First-principles data

Formula	Symmetry	Case	Theory	Volume [Å³/atom]
Ca2SmFe6Zn9 intermetallic	No. 191	-	DFT-PBE	16.7
Fe9PtPd2 intermetallic	No. 123	+0.5% biaxial strain in the (001) plane	DFT-PBEsol	12.5
Hg7S5Se2	No. 119	-	Stillinger-Weber (force field)	25.9
SnPbGe2Se4	No. 6	+1.5% biaxial strain in the (001) plane	DFT (LDA)	24.6
TlGaPAs	No. 25	+2% uniaxial strain along [001]	PET-MAD-S 1.6 (machine-learned potential)	25.3
FeCo7	P-6m2	-	SevenNet-l3i5 (machine-learned potential)	10.8
YTaBr7Cl	No. 1	+1.2% biaxial strain in the (100) plane	DFT (LDA)	27.9
TaTi2Al6	C222	-	EAM (force field)	17.7
HfSSe	No. 156	-	SevenNet-l3i5+D3(BJ) (machine-learned potential)	23.0
Al3As2Sb	No. 156	-0.5% biaxial strain in the (0001) plane	SevenNet-0+D3(BJ) (machine-learned potential)	24.6
HfSn3S8 (hafnium tin sulfide)	No. 12	+1.5% biaxial strain in the (100) plane	MACE-MPA-0+D3(BJ) (machine-learned potential)	22.4
TaCo4Al intermetallic	No. 164	no spin	DFT-PBE	12.2